crystal & space group & functional & result \\
\hline
Cd₂Rb₂SnTe₄ & C2/m, No. 12 & PET-MAD-S 1.6 (machine-learned potential) & B_0 19 GPa \\
Al₃Mn₂Os & P4/mmm, No. 123 & DFT (PBEsol) & elastic constant C13 152.0 GPa; elastic constant C33 215.7 GPa; elastic constant C44 109.3 GPa; max. atomic spin moment m_s 2.071 Bohr magnetons; Poisson's ratio (Voigt–Reuss–Hill average) 0.316; v_L (polycrystal) 5.672 km s⁻¹ \\